At the PBE+D3 level, paraguanajuatite (bismuth triselenide) shows a computed E_gap of 0.35 eV. Measurements on it find a band gap of 0.3 eV (rhombohedral, single crystal).
At the HSE06@PBE level, monoclinic Ag2ZnSiSO3 (Pc, #7) shows a computed E_gap of 2.10 eV.
According to LDA, the (10-10) surface of HgS (P63mc) (7.2 Å film) has a computed E_gap of 0.20 eV. As measured, bulk HgS (phase not stated) has a band gap of 2.0 eV (pigment vermilion).
According to WC, tetragonal In2AsBr3 (P4/mmm, #123) has a computed E_gap of 0.00 eV.
According to HSE06, a free-standing 2D crystal of monoclinic ordered In0.75Ga0.25Te0.5Se0.5 (Cm, #8) (2 layers thick) has a computed E_gap of 1.48 eV.
At the r2SCAN+rVV10 level, the (11-20) rhombohedral NiCu2Al4 surface (R3m, #160) (slab thickness = 4.1 Å) shows a computed E_gap of 0.00 eV.
At the PBEsol+D3(BJ) level, the (11-20) surface of Ga2PAs (P3m1) (7.8 Å film) shows a computed E_gap of 1.55 eV. When bulk GaP0.5As0.5 (alloy, F-43m) is measured, the band gap is 2.05 eV.
According to RPBE, ZrO2 (P42/nmc) has a computed E_gap of 4.06 eV. In the lab, it shows a band gap of 5.8 eV (tetragonal).